Simulation summary

## substrate-free Hf₀.₅Zr₀.₅O₂ film 6 cation layers thick, cut parallel to the (101) plane of the tetragonal P42/nmc crystal, 3.6 × 3.6 × 5.2 Å indexing cell, Hf,Zr alternating planes, bare, 2 Ga_Hf with 1 V_O per 45 Å² cell, surface-cation-layer dopants
PBEsol on r2SCAN+rVV10 geometries results
remark: the same calculation in r2SCAN+rVV10 missed its lab check; the doped film is only metastable; the doped film is only metastable with the dopants in the middle
segregation energy from the film's middle (negative if favorable): -0.553 eV per Ga

## unsupported (110) slab of rutile SnO₂ (space group P42/mnm) containing 6 cation layers, 2×1 cell, bare, 2 Ga on Sn sites and 1 O vacancy per 43 Å² cell, dopants in the outermost cation layer
PBEsol on r2SCAN+rVV10 geometries results
remark: the same calculation in r2SCAN+rVV10 missed its lab check
segregation energy from the film's middle (negative if favorable): -0.506 eV per Ga

## isolated slab with 6 metal-atom layers built from bulk P21/c ZrO₂ in the (-111) orientation, clean surfaces, 2 Ga substituting for Zr and 1 O vacancy per 44 Å² cell, dopants in the surface cation layer
one-shot HSE06 on r2SCAN+rVV10 orbitals and geometries results
remark: the same calculation in r2SCAN+rVV10 missed its lab check
segregation energy from the film's middle (negative if favorable): -0.704 eV per Ga